DFT results

[r2SCAN] Zr2InC MAX phase [P63/mmc]: r.m.s. amplitude of thermal vibration of Zr along the c-axis at T = 298 K = 0.057 Å, rms thermal displacement of Zr atoms normal to the c axis at 298 K = 0.057 Å, r.m.s. amplitude of thermal vibration of In along the c-axis at T = 298 K = 0.067 Å, rms thermal displacement of In atoms normal to the c axis at 298 K = 0.102 Å, r.m.s. amplitude of thermal vibration of C along the c-axis at T = 298 K = 0.072 Å, rms thermal displacement of C atoms normal to the c axis at 298 K = 0.064 Å
[r2SCAN] WCoP2 [P63/mmc]: r.m.s. amplitude of thermal vibration of W along the c-axis at T = 298 K = 0.045 Å, rms thermal displacement of W atoms normal to the c axis at 298 K = 0.053 Å, r.m.s. amplitude of thermal vibration of Co along the c-axis at T = 298 K = 0.057 Å, rms thermal displacement of Co atoms normal to the c axis at 298 K = 0.070 Å, r.m.s. amplitude of thermal vibration of P along the c-axis at T = 298 K = 0.068 Å, rms thermal displacement of P atoms normal to the c axis at 298 K = 0.057 Å
[r2SCAN] intermetallic MoZn7 [Fm-3m]: per-axis rms displacement of Mo atoms from equilibrium at 0 K = 0.034 Å, per-axis rms displacement of Zn atoms from equilibrium at 0 K = 0.047 Å
[r²SCAN+U and HSE06] clinopyroxene manganese metagermanate: highest polar LO phonon frequency = 869 1/cm
[r2SCAN] barium tungsten nitride Ba2WN3 [P-1], at 600 K: frequency at 50% cumulative lattice thermal conductivity for 100 nm grains = 49 1/cm, frequency at 90% cumulative lattice thermal conductivity for 100 nm grains = 145 1/cm
[r²SCAN+rVV10] NbCrSe4S [P21/m]: rms displacement of Cr along the a axis at 298 K = 0.092 Å, root-mean-square displacement of chromium atoms along b at 298 K = 0.087 Å, r.m.s. amplitude of thermal vibration of Cr along the c-axis at T = 298 K = 0.081 Å, rms displacement of Nb along the a axis at 298 K = 0.080 Å, root-mean-square displacement of niobium atoms along b at 298 K = 0.070 Å, r.m.s. amplitude of thermal vibration of Nb along the c-axis at T = 298 K = 0.080 Å
[r2SCAN] CuAl5S8 [F-43m]: mean atomic volume = 18 A^3/atom
[r2SCAN] CdPbOCl2 [P21/c], at 300 K: median free path of the heat carriers = 12 nm, median vg of heat-carrying phonons = 1.4 km/s, median τ of heat-carrying phonons = 7.9 ps
[HSE06 + spin-orbit coupling] Janus SnSeS: intrinsic a-axis thermopower at 900 K = -504 μV K⁻¹, intrinsic Seebeck coefficient along the c axis at 900 K = -567 μV K⁻¹
[r2SCAN] nickel niobium selenide NiNb3Se6 [P6322]: net spin moment = 0.0 Bohr magnetons per atom
[r²SCAN+U] Ca2MnTa2O8 [C2/c], at 300 K: 50% thermal conductivity accumulation frequency = 55 1/cm, 90% thermal conductivity accumulation frequency = 386 1/cm
[HSE06 + spin-orbit coupling] In5As3Se3 [Pmm2]: undoped Seebeck coefficient at 600 K in the density-of-states scattering model = -684 μV K⁻¹, undoped Seebeck coefficient at 900 K in the density-of-states scattering model = -444 μV K⁻¹